Computed values

HSE gives Zn on Si's site next to interstitial Ni in diamond cubic Si (Fd-3m) (charge -1, spin 1/2, about Cs symmetry, nucleus: Si with 1 Ni at 2.30 Å and 4 Si at 2.35 to 2.45 Å, 2.3 Å from the atom with the most spin) (remark: the isotropic part lacks core polarization) a ²⁹Si HFC Axx (principal value of smallest magnitude) of -1.77 MHz, a ²⁹Si A-tensor principal component of second-largest magnitude of -2.06 MHz and a largest-magnitude principal component of A(²⁹Si) of -30.1 MHz.